formula; space group; system; functional; share of the lattice thermal conductivity that is tunnelling between modes at 300 K by the Boltzmann equation in r2SCAN, with one element's mass changed [%]; share of the heat-carrying phonons' scattering that is by four-phonon collisions at 300 K by the Boltzmann equation in r2SCAN, with one element's mass changed [%]; free path beyond which half of the heat is carried at 300 K by the Boltzmann equation in r2SCAN, with one element's mass changed [nm]; lattice thermal conductivity along a at 300 K by the Boltzmann equation in r2SCAN, with one element's mass changed [W/(m K)]; lattice thermal conductivity along b at 300 K by the Boltzmann equation in r2SCAN, with one element's mass changed [W/(m K)]; lattice thermal conductivity along c at 300 K by the Boltzmann equation in r2SCAN, with one element's mass changed [W/(m K)]
wolframite-type InTaO4; -; temperature: 300, mass of: In, mass: 45.0; Boltzmann equation in r²SCAN, with In's mass set to 45; 2.94; 3.8; 60.7; 12.10; 9.07; 15.77
chalcopyrite MgSiAs2; I-42d; temperature: 300, mass of: Si, mass: 116.2; Boltzmann equation in r²SCAN, with Si's mass set to 116.2; 0.84; 7.6; 159.8; 14.61; 14.61; 15.94
Li4Ca3Si2N6; C2/m; temperature: 300, mass of: Ca, mass: 10.0; Boltzmann equation in r²SCAN, with Ca's mass set to 10; 10.00; 11.0; 22.5; 6.74; 6.35; 6.74
Cu2TiSe3; C2/m; temperature: 300, mass of: Ti, mass: 178.5; Boltzmann equation in r²SCAN, with Ti's mass set to 178.5; 5.72; 7.6; 54.4; 2.17; 2.80; 1.57
SrCaMgAs2; Cmc21; temperature: 300, mass of: Sr, mass: 40.1; Boltzmann equation in r²SCAN+rVV10, with Sr's mass set to 40.1; 4.74; 7.9; 26.7; 4.19; 2.43; 2.70
Ca2NdTaO6; Pc; temperature: 300, mass of: Nd, mass: 40.1; Boltzmann equation in r²SCAN, with Nd's mass set to 40.1; 34.75; 23.6; 17.3; 2.15; 2.05; 2.25
NaYSe2; R-3m; temperature: 300, mass of: Na, mass: 6.9; Boltzmann equation in r²SCAN, with Na's mass set to 6.9; 1.80; 10.3; 21.4; 5.70; 5.70; 1.99
Cu2Al2Te3Se; C2; temperature: 300, mass of: Te, mass: 95.2; Boltzmann equation in r²SCAN, with Te's mass set to 95.2; 1.23; 12.9; 147.1; 7.46; 6.44; 7.14
Ca2LaAgF8; I4/mmm; temperature: 300, mass of: Ag, mass: 197.0; Boltzmann equation in r²SCAN, with Ag's mass set to 197; 19.00; 12.0; 14.7; 2.47; 2.47; 2.35
ordered Mg0.75Hg0.25Te; P-43m; temperature: 300, mass of: Hg, mass: 24.3; Boltzmann equation in r²SCAN+rVV10, with Hg's mass set to 24.3; 2.65; 27.1; 104.5; 5.55; 5.55; 5.55
Y3GaO6; Cmc21; temperature: 300, mass of: Ga, mass: 129.0; Boltzmann equation in r²SCAN, with Ga's mass set to 129; 7.73; 4.2; 52.9; 5.51; 4.18; 6.58
orpiment (As2S3); -; temperature: 300, mass of: S, mass: 79.0; Boltzmann equation in r²SCAN+rVV10, with S's mass set to 79; 3.79; 9.1; 19.1; 2.28; 0.71; 4.61
Sr3GeN3; R-3; temperature: 300, mass of: N, mass: 30.6; Boltzmann equation in r²SCAN, with N's mass set to 30.6; 6.58; 4.4; 39.4; 3.85; 3.85; 3.51
CdZnTe2; P-4m2; temperature: 300, mass of: Cd, mass: 24.3; Boltzmann equation in r²SCAN+rVV10, with Cd's mass set to 24.3; 1.00; 26.0; 164.6; 9.25; 9.25; 8.01
Ga3BO6; Pnma; temperature: 300, mass of: Ga, mass: 52.0; Boltzmann equation in r²SCAN, with Ga's mass set to 52; 11.64; 7.1; 23.4; 4.74; 5.49; 6.28
HgGa4As4Se; R3m; temperature: 300, mass of: Hg, mass: 69.7; Boltzmann equation in r²SCAN, with Hg's mass set to 69.7; 4.32; 20.1; 21.2; 5.87; 5.87; 2.15
ZnBe2Te3; Cc; temperature: 300, mass of: Be, mass: 27.0; Boltzmann equation in r²SCAN, with Be's mass set to 27; 0.67; 9.4; 200.9; 17.76; 15.84; 17.24
LiTlPbO4; Imma; temperature: 300, mass of: Tl, mass: 114.8; Boltzmann equation in r²SCAN, with Tl's mass set to 114.8; 12.94; 14.0; 12.0; 3.93; 2.98; 3.16
Mg3CrN4; Pmn21; temperature: 300, mass of: Cr, mass: 96.0; Boltzmann equation in r²SCAN, with Cr's mass set to 96; 1.20; 2.8; 116.6; 30.40; 23.78; 30.89
scheelite-type CaWO4; -; temperature: 300, mass of: W, mass: 96.0; Boltzmann equation in r²SCAN, with W's mass set to 96; 12.71; 5.9; 9.0; 3.24; 3.24; 3.00
CuHg2AlTe4; I-4; temperature: 300, grain: 20, mass of: Hg, mass: 65.4; Boltzmann equation in r²SCAN, with Hg's mass set to 65.4; 4.30; 27.1; 78.5; 2.24; 2.24; 2.19
Zn3BeS4; R3m; temperature: 300, mass of: Be, mass: 65.4; Boltzmann equation in r²SCAN, with Be's mass set to 65.4; 2.31; 10.1; 102.3; 13.68; 13.68; 15.86
ordered InSb0.25P0.75; P-43m; temperature: 300, mass of: Sb, mass: 31.0; Boltzmann equation in r²SCAN+rVV10, with Sb's mass set to 31; 0.39; 25.5; 334.1; 29.58; 29.58; 29.58
SrPdTeO6; P312; temperature: 300, mass of: Sr, mass: 138.9; Boltzmann equation in r²SCAN+rVV10, with Sr's mass set to 138.9; 1.42; 5.7; 29.9; 11.34; 11.34; 5.48
ordered Mg0.75Zn0.25Se; P-43m; temperature: 300, mass of: Mg, mass: 51.7; Boltzmann equation in r²SCAN, with Mg's mass set to 51.7; 1.76; 13.2; 90.2; 14.19; 14.19; 14.19
matlockite-type BaClF; -; temperature: 300, mass of: Cl, mass: 79.9; Boltzmann equation in r²SCAN, with Cl's mass set to 79.9; 3.95; 15.5; 13.9; 3.15; 3.15; 2.33
wurtzite GaN; P63mc; temperature: 300, mass of: N, mass: 31.0; Boltzmann equation in r²SCAN, with N's mass set to 31; 0.08; 3.8; 698.6; 152.52; 152.52; 146.67
Sr3In2P4; C2/c; temperature: 300, mass of: In, mass: 69.7; Boltzmann equation in r²SCAN, with In's mass set to 69.7; 18.00; 21.3; 17.4; 1.32; 1.20; 1.13
Zn3BeSe4; P-43m; temperature: 300, mass of: Zn, mass: 200.6; Boltzmann equation in r²SCAN, with Zn's mass set to 200.6; 1.16; 10.7; 169.4; 8.02; 8.02; 8.02
LiLa2NbO6; P21/c; temperature: 300, mass of: Li, mass: 1.0; Boltzmann equation in r²SCAN, with Li's mass set to 1; 17.00; 7.0; 32.2; 2.71; 1.91; 2.63
CdAsP; I212121; temperature: 300, mass of: Cd, mass: 65.4; Boltzmann equation in r²SCAN, with Cd's mass set to 65.4; 1.91; 7.8; 52.6; 7.55; 3.90; 4.65
Li4Ca2MgSi2N6; C2/m; temperature: 300, mass of: Ca, mass: 87.6; Boltzmann equation in r²SCAN, with Ca's mass set to 87.6; 7.00; 7.0; 36.9; 6.41; 5.60; 6.03